Simulation summary

formula, symmetry, case, theory, remark, result
La-Pt-Au compound La8PtAu2, C2/m, "(110) face, 15.0 Å thick", HSE06, -, calculated Eg 0.0 eV
Sr-Pt-Zn compound SrPtZn, Pnma, "platinum-site palladium (PdPt), substitution level 1/8", HSEsol, -, electronic DOS in a window of about ±0.4 eV centered on the Fermi energy 0.280 states/eV per atom
Ag2HgGeSe2Te2, Fmm2, "(110) face, 12.3 Å thick", r2SCAN+rVV10, "doubtful: the cells may differ in a second way, such as a distortion that only some of them made, so their differences needn't come from the stated change", surface energy 0.5 J/m^2
Mg2RhAl3, R-3m, -, PET-OMat-S (machine-learned potential), -, elastic constant C44 57.83 GPa; VRH Poisson's ratio 0.260
RaI2Br2, P1, -, r2SCAN, -, heat of formation -1.5 eV per atom
SbAsTe3, Pnma, "2D slab, 3 monolayers", TASK, -, conduction band minimum below the vacuum level 3.8 eV
CaMg3Zn8, Cm, -, HSE06, -, electronic DOS in a window of about ±0.4 eV centered on the Fermi energy 0.266 states/eV per atom
ordered YSe0.75S0.25, Pm-3m, "neutral sulfur-on-selenium antisite defect (SSe), pure-element reservoirs, 32-atom supercell", MS1, doubtful: it includes the strain energy of another functional's geometry, E_f -0.6 eV
Ga3NAsSb, Cm, -, PBEsol, -, wavenumber of the lowest-lying optical phonon at the Brillouin zone centre (negative if imaginary) 52.85 1/cm
Rb2HgO2 (rubidium mercury oxide), I4/mmm, "(110) face, 8.7 Å thick", HSE06, -, avg. NN distance rNN 2.280 Å; slab thickness between the outermost nuclei 5.878 Å; min. internuclear distance 1.960 Å
Ta-Ru compound TaRu2, Fd-3m, -, PBEsol, -, mean atomic volume 15 Å³/atom
La-Au-Al compound LaAu3Al3, Pmmn, "(100) face, 8.8 Å thick", HSE12, -, work function φ 4.0 eV
ordered InP0.6As0.4, R-3m, -, LDA, -, electronic DOS in a window of about ±0.2 eV centered on the Fermi energy 0.493 states/eV per atom
Zr3S2Se4, -, "neutral sulfur-on-selenium antisite defect (SSe) (site 2 of 2) in a sheet, pure-element reservoirs, 27-atom supercell", LDA, doubtful: it includes the strain energy of another functional's geometry, E_f -0.5 eV
Ca5P3H, P6_3/mcm, "neutral vacancy on the calcium sublattice (VCa) (14-fold site), pure-element reservoirs, 36-atom supercell", LDA, doubtful: it includes the strain energy of another functional's geometry, E_f 3.7 eV
ordered InP0.5Sb0.5, C2, "(100) face, 10.9 Å thick", PET-OMat-S+D3(BJ) (machine-learned potential), -, surface energy 0.6 J/m^2
Li3Ce2C4O12F, P6_3/mmc, -, PBEsol, -, mean atomic volume 11 Å³/atom
Cd2SnPbAs2Sb2, P1, -, HSE06, doubtful: it includes the strain energy of another functional's geometry, heat of formation -0.1 eV per atom
BaAuGe (barium gold germanide), P6_3/mmc, "gold-site indium (InAu), substitution level 1/8", MACE-MPA-0 (machine-learned potential), -, substitutional energy 0.3 eV
Ta2W2VC5 (tantalum tungsten vanadium carbide), I4/mmm, "(110) face, 8.7 Å thick", r2SCAN, -, electronic DOS in a window of about ±0.2 eV centered on the Fermi energy 0.457 states/eV per atom
Sc-Ru-Co compound Sc2RuCo, Fm-3m, "(110) face, 11.0 Å thick", HSE06, -, calculated Eg 0.0 eV
CaCuAs (calcium copper arsenide), I4_1md, "(110) face, 5.8 Å thick", PBEsol, -, valence band maximum below the vacuum level 4.0 eV
La3Ga6Si5Ge, R3, -, PET-OMat-S (machine-learned potential), -, aggregate shear-wave velocity VS 2.617 km s⁻¹; Debye temperature from elastic constants 307.5 K
MnFe2Si, Fm-3m, "Zn substituting for Mn, 25% Zn", PBEsol, -, electronic DOS in a window of about ±0.4 eV centered on the Fermi energy 0.709 states/eV per atom; spin polarization near the Fermi level 61.32 %; cell spin magnetic moment 7.01 μB; highest spin moment of any atom 2.238 μB
In4S3Se3, C2, "(100) surface, 19.6 Å film", PBEsol, -, conduction band minimum below the vacuum level 5.5 eV
Ti2NbMo3, Amm2, "(010) surface, 6.5 Å film", r2SCAN+SOC, -, electronic DOS in a window of about ±0.2 eV centered on the Fermi energy 1.263 states/eV per atom
Ta-Mo compound Ta5Mo, Cmmm, -, SevenNet-0 (machine-learned potential), -, polycrystalline shear modulus in the Voigt-Reuss-Hill approximation 22.12 GPa; polycrystalline Young's modulus (Hill) 64.13 GPa; VRH Poisson's ratio 0.450; polycrystalline P-wave velocity 3.937 km s⁻¹; aggregate shear-wave velocity VS 1.192 km s⁻¹; Debye temperature from elastic constants 154.9 K
KGeF2Cl, P2_1/m, "(010) face, 11.7 Å thick", PBEsol, -, conduction band minimum below the vacuum level 2.7 eV
LiFeMoO4Cl, P2_1/m, "iron-site gallium (GaFe), substitution level 1/4", r2SCAN, -, cell spin magnetic moment 11 μB; highest spin moment of any atom 3.384 μB
KCrO2, P63/mmc, "(11-20) surface, 6.1 Å film", HSEsol, not the ground state, highest spin moment of any atom 2.615 μB
Sr-Cu-Zn compound SrCuZn3, Cmcm, "(100) face, 12.0 Å thick", PET-OMat-S (machine-learned potential), -, surface energy 0.7 J/m^2
alpha-NbO2, -, "neutral vacancy on the niobium sublattice (VNb) (site 2 of 2), periodic cell with 48 atoms", r2SCAN, -, calculated gap between the highest occupied and lowest unoccupied levels 0.000 eV